Computed values

HSE06 on r²SCAN+rVV10 geometries predicts that a free-standing (100) film of 6 cation layers cut from monoclinic (P21/c) ZrO2 (in-plane lattice relaxed, with areas as cut, bare) (remark: not checked against measurements) has a surface energy per unit area (mean of both faces) of 1.62 J m⁻², an excess energy over the monoclinic bulk crystal (space group P21/c) of 465.5 meV per cation and an abs. face-to-face vacuum-level offset of 0.00 eV. HSE06 on r²SCAN+rVV10 geometries gives a free-standing Hf0.5Zr0.5O2 slab (parent phase: antipolar orthorhombic Pbca, orientation: (100), cation layers: 6) (indexed on a 10.0 × 5.2 × 5.1 Å cell, Hf and Zr in alternate planes, with 2 × (O replaced by 2 F) on each face per 27 Å² cell) (remark: not checked against measurements) a surface energy per unit area (mean of both faces, relative to the crystal and free HF and H2O at 0 K) of -1.00 J m⁻², an E_form referenced to monoclinic P21/c bulk and free molecular HF and H2O at 0 K of -221.2 meV per cation, a total energy of the corresponding bulk phase relative to the bulk m-phase (P21/c) of 55.4 meV per cation, a substitution energy per O replaced with 2 F, relative to the clean slab, with HF as reactant and H2O as by-product (negative if exothermic) of -2.356 eV, an abs. face-to-face vacuum-level offset of 0.00 eV and an IP − IP_bare (each from the bulk valence band edge and averaged over both faces) of 0.16 eV. r²SCAN+rVV10 predicts that a substrate-free ultrathin HfO2 film (polar orthorhombic Pmn21 parent phase, (110) orientation, 5 cation layers) (indexed on a 3.4 × 5.1 × 3.8 Å cell, at -1.5% biaxial strain, bare) (remark: not checked against measurements) has a surface energy per unit area (mean of both faces, relative to the equally strained crystal) of 1.56 J m⁻², an energy with respect to strain-free monoclinic bulk (P21/c) of 568.0 meV per cation, an excess energy of the equally strained parent bulk over the zero-strain bulk monoclinic polymorph (P21/c) of 126.8 meV per cation and an abs. face-to-face vacuum-level offset of 0.00 eV.